Compound, Space group, Method, Result, expt.
SrInI3, Cmcm, r²SCAN+rVV10, mass per unit volume 4.60 g/cm^3; E_hull (compound itself excluded from the hull) 22 meV/atom; E_coh 3.12 eV atom⁻¹, -
Ta6Ga5, P63/mmc, r2SCAN, mass per unit volume 12.81 g/cm^3; E_hull (compound itself excluded from the hull) 82 meV/atom; E_coh 5.89 eV atom⁻¹; density of states at the Fermi level 0.46 per eV per atom, -
barium copper tin sulfide, P3₁21, r2SCAN, mass per unit volume 4.58 g/cm^3; E_hull (compound itself excluded from the hull) -14 meV/atom; E_coh 4.07 eV atom⁻¹, "BaCu2SnS4 (trigonal, P31): density = 4.574 g/cm³ (single crystal, calculated from X-ray cell)"
NaInSnO₄, Pnma, r2SCAN, mass per unit volume 6.19 g/cm^3; E_coh 4.46 eV atom⁻¹, -
AgMg₂AlS₄, I4̄2m, r2SCAN, mass per unit volume 2.96 g/cm^3; E_hull (compound itself excluded from the hull) 7 meV/atom; E_coh 3.99 eV atom⁻¹, -
Cu₂CoO₄, Fd3̄m, r²SCAN+U, mass per unit volume 5.91 g/cm^3; E_hull (compound itself excluded from the hull) 19 meV/atom; density of states at the Fermi level 0.06 per eV per atom, -
NaSr₉Fe₅Mo₅O₃₀, I4̄, r²SCAN+U, mass per unit volume 5.52 g/cm^3; E_hull (compound itself excluded from the hull) 20 meV/atom, -
CoNi₃Si₄, P2₁/m, r2SCAN, mass per unit volume 6.11 g/cm^3; E_hull (compound itself excluded from the hull) 9 meV/atom; E_coh 5.14 eV atom⁻¹; density of states at the Fermi level 0.26 per eV per atom, -
Cs₂Ba₂(CO₃)₃, I2₁3, r²SCAN+rVV10, mass per unit volume 4.41 g/cm^3; E_hull (compound itself excluded from the hull) -2 meV/atom; E_coh 5.71 eV atom⁻¹, -
potassium lanthanum double tungstate, C2/m, r²SCAN+rVV10, mass per unit volume 6.57 g/cm^3; E_hull (compound itself excluded from the hull) -27 meV/atom; E_coh 6.53 eV atom⁻¹, -
ScPd6Ga, Cmmm, r2SCAN, mass per unit volume 10.29 g/cm^3; E_hull (compound itself excluded from the hull) 21 meV/atom; E_coh 4.60 eV atom⁻¹; density of states at the Fermi level 0.46 per eV per atom, -
BN, F-43m, r²SCAN+rVV10, mass per unit volume 3.51 g/cm^3; E_hull (compound itself excluded from the hull) 22 meV/atom; E_coh 6.94 eV atom⁻¹, "density = 3.45 g/cm³ (zincblende, experimental, not X-ray), cohesive energy = 6.8 eV per atom (zincblende)"
NaC₂N₃, P2₁/c, r2SCAN, mass per unit volume 1.98 g/cm^3; E_hull (compound itself excluded from the hull) 37 meV/atom; E_coh 5.32 eV atom⁻¹, -
Sc₄PdZn₃, P4/mmm, r2SCAN, mass per unit volume 5.46 g/cm^3; E_hull (compound itself excluded from the hull) 0 meV/atom; E_coh 3.61 eV atom⁻¹; density of states at the Fermi level 0.70 per eV per atom, -
Ti2Sn, P63/mmc, r2SCAN, mass per unit volume 6.52 g/cm^3; E_hull (compound itself excluded from the hull) 13 meV/atom; E_coh 4.58 eV atom⁻¹; density of states at the Fermi level 0.26 per eV per atom, -
ScSbS3, P21/m, optB86b-vdW, mass per unit volume 3.77 g/cm^3; E_hull (compound itself excluded from the hull) 43 meV/atom, -
Bi₂In₂Te₅, P3̄m1, rev-vdW-DF2, mass per unit volume 7.21 g/cm^3; E_hull (compound itself excluded from the hull) 48 meV/atom; density of states at the Fermi level 0.49 per eV per atom, -
Fe₃CoAl, R3̄m, r2SCAN, mass per unit volume 7.16 g/cm^3; E_hull (compound itself excluded from the hull) 24 meV/atom; E_coh 4.68 eV atom⁻¹; density of states at the Fermi level 0.64 per eV per atom, -
rocksalt strontium monoselenide, Fm3̄m, r²SCAN+rVV10, mass per unit volume 4.55 g/cm^3; E_hull (compound itself excluded from the hull) -511 meV/atom; E_coh 4.71 eV atom⁻¹, "density = 4.54 g/cm³, cohesive energy = 776 kJ/mol (heats of formation)"
Zr₁₈H, R3̄m, r2SCAN, mass per unit volume 6.43 g/cm^3; E_coh 5.53 eV atom⁻¹; density of states at the Fermi level 0.907 per eV per atom, -
Fe64SnSi63, Pm-3m, PBEsol, mass per unit volume 6.90 g/cm^3; E_hull (compound itself excluded from the hull) 24 meV/atom; density of states at the Fermi level 0.25 per eV per atom, -
BaPd₃Hg₂, P6/mmm, r2SCAN, mass per unit volume 10.88 g/cm^3; E_hull (compound itself excluded from the hull) -50 meV/atom; E_coh 3.08 eV atom⁻¹; density of states at the Fermi level 0.28 per eV per atom, -
Ba2AgZn3, Fmmm, r2SCAN, mass per unit volume 5.59 g/cm^3; E_hull (compound itself excluded from the hull) 26 meV/atom; E_coh 2.11 eV atom⁻¹; density of states at the Fermi level 0.62 per eV per atom, -
RhSn₂, Cmce, r²SCAN+rVV10, mass per unit volume 9.31 g/cm^3; E_hull (compound itself excluded from the hull) -33 meV/atom; E_coh 4.69 eV atom⁻¹; density of states at the Fermi level 0.29 per eV per atom, RhSn2 (CoGe2 type): density = 9.39 g/cm³ (low-temperature form)